Calculated properties

Formula, Space group, Functional, Directionally averaged lattice thermal conductivity κL at room temperature [W m⁻¹ K⁻¹], Phonon thermal conductivity κph in the plane normal to c at room temperature [W m⁻¹ K⁻¹], Lattice thermal conductivity κL along c at room temperature [W m⁻¹ K⁻¹], "Isotopically pure lattice thermal conductivity κ_pure at room temperature, averaged over x, y and z [W m⁻¹ K⁻¹]"
chalcopyrite BCuS₂, -, GGA-PBEsol, 12.48, 12.03, 13.40, 12.67
CsNa₂RbSe₂, "P4mm, No. 99", r²SCAN, 1.060, 1.203, 0.774, 1.064